Computed values

MEAM (force field) predicts that the (001) face of tetragonal Cu$_5$Ag$_2$ in I4/mmm (11.9 Å thick film) has a surface energy of 1.0 J m-2.